{"compound": "N_O-H complex near the amorphous Al2O3/bixbyite In2O3(001) interface", "system": "at a depth of 2.5 Å from interface 1 in bixbyite In2O3", "method": "DFT-HSE06", "remark": "one site in one model; the passivant doesn't stay bonded at the defect; its depth differs with its charge; this method missed its lab check", "transition level above valence band of bixbyite In2O3 (+4/+1) [eV]": 1.14, "transition level above valence band of bixbyite In2O3 (+1/0) [eV]": 1.30}